Calculated properties

The reaction EtSH → C2H5S* + H* (by C-H scission; EtSH = ethanethiol) on bare Mo(110) slab (slab cell with a surface area of 1.12 nm²) was studied in r²SCAN+rVV10, where its transition-state Bader charge of the reacting Mo atom equals 0.21 e, its transition-state Bader charge of the reacting C atom equals -0.25 e and its transition-state Bader charge of the reacting H atom equals -0.12 e.